Calculated properties

tetragonal Cs2AlBr5 (P4/mmm) by PET-MAD-S 1.6 (machine-learned potential) (remark: without LO-TO splitting) => ω_max(Γ) 307 cm-1
orthorhombic YCo (Cmcm), at the lattice parameters of YGe by SevenNet-l3i5 (machine-learned potential) (remark: without LO-TO splitting) => ω_max(Γ) 196 cm-1
orthorhombic SnGe8Pb3 (Pmm2) by PBEsol (remark: without LO-TO splitting) => ω_max(Γ) 246 cm-1
tetragonal Mg2HfIn (P4/mmm) by PET-OMat-S (machine-learned potential) (remark: without LO-TO splitting) => ω_max(Γ) 269 cm-1
hexagonal BCl3 (boron(III) chloride) (P6_3/m), pressure: 1 GPa by PBEsol+D3 (remark: without LO-TO splitting) => ω_max(Γ) 936 cm-1
Mg3AlGaO6 (R3m) by r²SCAN (remark: without LO-TO splitting) => ω_max(Γ) 723 cm-1
rhombohedral CaTlSCl (R3m) by r²SCAN+rVV10 (remark: without LO-TO splitting) => ω_max(Γ) 264 cm-1
ScTiB4 (P6/mmm) by PET-MAD-S 1.6 (machine-learned potential) (remark: without LO-TO splitting) => ω_max(Γ) 771 cm-1
rhombohedral Rh2PtNiAl4 (R-3m), +1.5% shear, axes [1-100] and [0001] by PBEsol (remark: without LO-TO splitting) => ω_max(Γ) 338 cm-1
CoPtGe (F-43m), on the lattice of RhPtGe by HSE06 (remark: without LO-TO splitting) => ω_max(Γ) 232 cm-1
orthorhombic TiNi2 (Cmcm), -1% [010] uniaxial strain by r²SCAN (remark: without LO-TO splitting) => ω_max(Γ) 292 cm-1
tetragonal HfTa2Mo3C6 (P4/mmm) by PBEsol (remark: without LO-TO splitting) => ω_max(Γ) 682 cm-1